DFT results

r2SCAN with HSE06 band edges gives tungsten-site germanium (Ge(W)) in WO3 (P21/c) (remark: the host's gap is unsure; the carriers probably lie mostly on the host's atoms) a (3+/2+) triple donor level above the valence band of 0.92 eV, a (3+/2+) triple donor level below the conduction band of 2.19 eV, a (2+/2-) transition level above the valence band of 1.29 eV and a (2+/2-) transition level below the conduction band of 1.81 eV.
optB88-vdW//rev-vdW-DF2 gives chlorine-assisted abstraction HCOOH* + Cl* → HCOO* + HCl* on Rh(111) precovered with 6.0 Cl per nm² (A = 1.01 nm²) (remark: not checked against measurements) a reaction energy relative to isolated adsorbed species, without coadsorbate interactions of 0.38 eV.